First-principles data

compound  symmetry  functional  net magnetic moment [μB/atom]
La2PI2  P-3m1, trigonal  vdW-DF-cx  0.00